Simulation summary

According to DFT-HSE06, NiCuSn6 [R-3, rhombohedral] (remark: doubtful) has a density of states within about 0.2 eV of the Fermi level of 0.294 states/eV per atom.

At the DFT-PBEsol level, the (110) surface of Cr8Ru [I4/mmm] (12.1 Å film) shows a density of states within about 0.2 eV of the Fermi level of 1.190 states/eV per atom.